Al3As2P (space group #119) by PBEsol+D3 -> average volume per atom 21.8 Å3/atom
Cr2InS3Sc6 (space group #12) by r2SCAN (remark: not the ground state) -> average volume per atom 20.3 Å3/atom
Ag2GeTe4Zn (space group #82) by PET-OMat-S (machine-learned potential) -> average volume per atom 31.5 Å3/atom
CMoN3Ti3 (space group #25) by r2SCAN -> average volume per atom 9.8 Å3/atom